Computed values

With DFT (r2SCAN), we obtain for an excess chlorine atom in a-Ta50Si20N30 (in one cell, at the most stable site, with nearby atoms Ta 2.48, Ta 2.48, Ta 2.55, N 2.75, N 2.78, N 2.81, Ta 2.89, Ta 3.04 Å away, without zero-point energy) (remark: not checked against measurements; a site's energy may be too low, if the glass itself settled; a most stable site has a host atom moved to another place, and a lower one may have been missed; a learned potential made the glass) a solution energy at the most stable site (per atom, from Cl2 gas) of -0.14 eV.

With DFT (r2SCAN), we obtain for an excess helium atom in a-W2N (in one cell, at the most stable site, with nearby atoms N 2.14, N 2.26, N 2.38, N 2.45, W 2.57, W 2.82, W 2.85, W 2.86, W 2.95, W 3.23, W 3.23, W 3.27 Å away, without zero-point energy) (remark: not checked against measurements; a cell of the glass isn't fully settled; a learned potential made the glass) a solution energy at the most stable site (per atom, from He gas) of 0.92 eV.